First-principles data

compound, system, theory, remark, Ru Bader charge (ground state) [e], "Bader charge on core-ionised Ru, counting the hole's positive charge [e]", max–min spread in initial-state Ru 3d5/2 chemical shifts among like atoms [eV]
bare (0001)-oriented ruthenium surface, "surface Ru atom (bonded to 9 Ru, and to C of the adsorbate; level with the adsorbate-free surface's top heavy atom; one of 6 alike) beside reacted InMe3 (split into CH3In (on Ru) and 2 × CH3 (on Ru)), coverage 0.99 × 10¹⁴ cm⁻²", r2SCAN on r2SCAN+rVV10 geometries, other products may be lower, 0.06, -0.22, 0.06